DFT results

MACE-MPA-0 (machine-learned potential) gives the titanium molybdenum silicide Ti₃MoSi₂ [Fmm2] (+1% uniaxial strain along [010]) (remark: without LO-TO splitting) a maximum zone-center phonon frequency (no LO-TO splitting) of 343 1/cm.
DFT (r2SCAN) gives the Pt-Pd compound Pt₂Pd₃ [I4/mmm] (+1.5% biaxial strain in the (110) plane, other dimensions held) (remark: without LO-TO splitting) a maximum zone-center phonon frequency (no LO-TO splitting) of 186 1/cm.
DFT (r2SCAN) predicts that CsCl-type RuSi [Pm-3m] (+3.38% shear strain between [110] and [001]) (remark: without LO-TO splitting) has a maximum zone-center phonon frequency (no LO-TO splitting) of 278 1/cm.
DFT (r2SCAN) predicts that the Sc-Hf-Ti-Co compound Sc₄HfTiCo₆ [I4/mmm] (remark: doubtful; without LO-TO splitting) has a maximum zone-center phonon frequency (no LO-TO splitting) of 295 1/cm.
rVV10 gives the hafnium tin telluride HfSn₂Te₆ [P-3m1] (+2% biaxial strain in the (0001) plane) (remark: without LO-TO splitting) a maximum zone-center phonon frequency (no LO-TO splitting) of 160 1/cm.
SevenNet-l3i5 (machine-learned potential) predicts that LiAcPb2Se4 [I4/mmm] (remark: without LO-TO splitting) has a maximum zone-center phonon frequency (no LO-TO splitting) of 134 1/cm.
DFT (r2SCAN) gives SrHfO3 [R-3] (remark: without LO-TO splitting) a maximum zone-center phonon frequency (no LO-TO splitting) of 665 1/cm.
DFT (PBEsol) gives KB₂AsO₆ [R-3] (remark: without LO-TO splitting) a maximum zone-center phonon frequency (no LO-TO splitting) of 1219 1/cm.
DFT (LDA) predicts that GePb₂C₂Sn [P3m1] (remark: without LO-TO splitting) has a maximum zone-center phonon frequency (no LO-TO splitting) of 580 1/cm.
CHGNet 0.3.0 (machine-learned potential) predicts that tungsten(VI) oxide [Pm-3m] (remark: without LO-TO splitting) has a maximum zone-center phonon frequency (no LO-TO splitting) of 506 1/cm.
PET-OMAD-S (machine-learned potential) gives the magnesium cadmium zinc sulfide Mg₂Cd₃ZnS₆ [C222] (remark: without LO-TO splitting) a maximum zone-center phonon frequency (no LO-TO splitting) of 357 1/cm.
SOGGA predicts that AlB2-type hafnium diboride [P6/mmm] (-1% uniaxial strain along [1-100]) (remark: without LO-TO splitting) has a maximum zone-center phonon frequency (no LO-TO splitting) of 868 1/cm.
hybrid DFT (HSE06) gives the sodium palladium oxide Na₂PdO₂ [R-3m] (remark: without LO-TO splitting) a maximum zone-center phonon frequency (no LO-TO splitting) of 370 1/cm.
hybrid DFT (HSE06) gives the Sc-Ir-Rh-Ga compound ScIrRhGa [F-43m] (on the lattice of ScIrCoGa) (remark: without LO-TO splitting) a maximum zone-center phonon frequency (no LO-TO splitting) of 311 1/cm.
DFT (PBEsol) gives the silver copper bromide AgCuBr₆ [R-3] (remark: without LO-TO splitting) a maximum zone-center phonon frequency (no LO-TO splitting) of 203 1/cm.
DFT (r2SCAN) predicts that the gallium aluminum nitride GaAl₂N₃ [Cc] (remark: without LO-TO splitting) has a maximum zone-center phonon frequency (no LO-TO splitting) of 733 1/cm.